In2Ga2P2SbAs (space group Pm) by r2SCAN+D3(BJ) → orientationally averaged effective hole mass (harmonic average) 0.128 m_e
orthorhombic lead(II) oxide, two-dimensional crystal, 2 layers by r2SCAN+D3(BJ) (remark: doubtful) → orientationally averaged effective hole mass (harmonic average) 3.166 m_e